Simulation summary

AlSnTi4 [C2/m] by r²SCAN -> volume 17.4 Å³ per atom
InAl3P4 [Amm2], at 1.5 GPa by PBEsol -> volume 21.2 Å³ per atom
PtCu6Zn [P4/mmm] by r²SCAN -> volume 12.2 Å³ per atom
Br3ClFr2K2 [Pm] by HSE06 (remark: doubtful) -> hole mass (harmonic mean over directions) 1.924 m_e
CuPtRuTa [Pmmm] by r2SCAN+rVV10 -> volume 14.2 Å³ per atom
B2CoRe [Amm2] by HSEsol -> bulk modulus 371 GPa
AlCo2Fe [Fm-3m], biaxial ε_∥ = -2%, (001) plane by r²SCAN -> lowest optical phonon at the zone centre (negative if imaginary) 255.7 cm⁻¹
CdIn4P4Se [R3m] by PBE0+SOC -> volume 26.2 Å³ per atom
Ag3VO4 [Imm2] by LDA -> density of states within about 0.2 eV of the Fermi level 0.353 states/eV per atom
Ba2CaS2Se2Sn [P2/m] by HSE06 (remark: doubtful: it includes the strain energy of another functional's geometry) -> energy of mixing from Ba2CaSnSe4 and Ba2CaSnS4 in the P2/m structure 17.06 meV/atom
elpasolite Cs2F6NaY [Fm-3m] by G0W0+BSE -> binding energy of the lowest direct exciton 1.702 eV, energy of the lowest bright exciton 9.080 eV, refractive index at 589 nm with excitons 1.534
Al3CuGa2Mg3 [P-62m] by SevenNet-0 (machine-learned potential) -> lowest optical phonon at the zone centre (negative if imaginary) 83.76 cm⁻¹
AsP2Ta2Zr [Amm2] by optB88-vdW -> calculated band gap 0.00 eV
SnTi3 [Pm-3m], +0.5% [111] uniaxial strain by HSEsol -> lowest optical phonon at the zone centre (negative if imaginary) 130.9 cm⁻¹
Au2S [Pn-3m], under uniaxial strain of +1.6% in the [111] direction, other dimensions fixed by DD-r2SCANH -> calculated smallest direct gap 3.227 eV
Ag4FH3 [I4/mmm] by PBEsol -> density of states within about 0.2 eV of the Fermi level 0.056 states/eV per atom